First-principles data

Crystal & Symmetry & Theory & Remark & Energy of mixing from InSe2 and AlSe2 in the C2/m structure [meV/atom] \\
\hline
Al3InSe8 & Cm & HSE06+D3(BJ) & doubtful: it includes the strain energy of another functional's geometry & 19.07 \\